Computed values

| compound | case | method | result |
|---|---|---|---|
| polar orthorhombic (Pca21) HfO2 with La on 6.25% of the cation sites and compensating vacancies on 1.56% of the O sites | (001) film at +2% biaxial strain, one quasi-random Hf30La2O63 cell | r2SCAN+rVV10 | mean Born effective charge of La 4.26 e; mean Born effective charge of Hf 5.17 e; mean Born effective charge of O -2.60 e |
| monoclinic (P21/c) Hf0.5Zr0.5O2 with La on 6.25% of the cation sites and compensating vacancies on 1.56% of the O sites | clamped to the polar phase's (001) plane at +2% biaxial strain, in its own lowest orientation, one quasi-random Hf15Zr15La2O63 cell | r2SCAN+rVV10 | mean Born effective charge of La 4.32 e; mean Born effective charge of Hf 5.16 e; mean Born effective charge of Zr 5.23 e; mean Born effective charge of O -2.61 e |
| tetragonal (P42/nmc) phase of ZrO2 doped with La on 6.25% of cation sites, with 1.56% of the O sites vacant for charge compensation | 0% biaxial strain relative to the polar phase's (111) plane, lowest-energy orientation for this phase, one Zr30La2O63 SQS cell | r2SCAN+rVV10 | mean Born effective charge of La 4.27 e; mean Born effective charge of Zr 5.41 e; mean Born effective charge of O -2.71 e |
| Pca2₁ Hf0.5Zr0.5O2 with 12.5% La on cation sites, compensated by vacancies on 3.12% of O sites | (001) film, 0% biaxial strain, one Hf14Zr14La4O62 SQS | r2SCAN+rVV10 | mean Born effective charge of La 4.26 e; mean Born effective charge of Hf 5.24 e; mean Born effective charge of Zr 5.24 e; mean Born effective charge of O -2.64 e |